DFT results

ZnGeCl in P-3m1 by r2SCAN+rVV10 => formation energy from the elements -0.61 eV/atom
RbBeAs in P63/mmc by r2SCAN+rVV10 => computed energy band gap 1.04 eV
ZnGe2Se3 in P3m1 by a calculation of masses (PBEsol's bands fitted to HSE06's, with spin-orbit coupling) => HSE06 conduction-band complexity factor 10.7, HSE06 electron DOS mass 1.41 m₀, HSE06 electron effective mass along the lightest direction 0.23 m₀, largest principal electron effective mass (HSE06) 0.33 m₀, minimum vertical separation between the two lowest conduction bands near the CBM (HSE06) 1.06 eV, assured electron complexity factor (HSE06) 10.7
La$_{4}$H$_{11}$ in I4/mmm by r2SCAN+rVV10 => volume 11.6 Å³/atom
TlInTeS in R3m by r2SCAN => computed lowest direct bandgap 0.82 eV
ZrNi$_{3}$ in P6$_{3}$/mmc by r2SCAN => current spin polarization (I$_{maj}$ − I$_{min}$)/(I$_{maj}$ + I$_{min}$) 0.0 %, smallest principal value of the plasma frequency tensor 2.42 eV, free-carrier plasma frequency along the direction where it is highest 2.74 eV, resistivity–mean free path product 37.6 10⁻¹⁶ Ω m², product of bulk resistivity and mean free path along the most favourable axis 27.6 10⁻¹⁶ Ω m², highest ρλ among the transport axes 45.9 10⁻¹⁶ Ω m²
MoSe2 in P31m by r2SCAN+rVV10 => density ρ 6.64 g/cm^3, energy above the lowest-energy combination of other phases 173 meV per atom, atomisation energy per atom 4.38 eV/atom [lab value: MoSe2 (P63/mmc): cohesive energy = 4.55 eV per atom (heats of formation); MoSe2 (hexagonal, P63/mmc): density = 6.9 g/cm³ (298 K)]
BaCrF$_{8}$ in P-1 by HSE06 => computed lowest direct bandgap 1.47 eV
KPb$_{2}$ in Imma by PBEsol => computed energy band gap 0.00 eV
NaSbBr2F2 in P-1 by DD-r2SCANH with spin-orbit coupling => excess of the smallest direct bandgap over the fundamental bandgap at the DD-r2SCANH level 0.14 eV
HgZnGeS$_{4}$ in I-4 by HSE06 => computed energy band gap 2.79 eV
Na$_{4}$SrSb$_{2}$ in R-3m, start: r²SCAN by GW (G0W0 from r2SCAN) => computed energy band gap 1.76 eV
NaTbSi$_{2}$O$_{6}$ in P-1 by r2SCAN => volume 14.1 Å³/atom
CsTl7 in R-3m by r2SCAN => volume 35.4 Å³/atom
Zr$_{5}$Ir$_{3}$S in P6$_{3}$/mcm by r2SCAN => density ρ 10.65 g/cm^3, energy above the lowest-energy combination of other phases 60 meV per atom, atomisation energy per atom 6.91 eV/atom, DOS(E$_{F}$) 0.54 per eV per atom
VMoP$_{2}$ in P-6m2 by r2SCAN => lowest principal value of ρ$_{e}$-ph at 300 K from the r2SCAN functional 13.73 micro-ohm cm, resistivity ratio of the least conductive to the most conductive direction at the r2SCAN level 1.54, r2SCAN electron-phonon resistivity at 77 K in the Ziman approximation 1.33 micro-ohm cm, temperature coefficient of the phonon-limited resistivity at 300 K in r2SCAN 0.42 % per K, τ$_{Drude}$ (300 K, r2SCAN) 14.7 fs, unscreened plasma frequency ω$_{p}$ from the r²SCAN functional 4.31 eV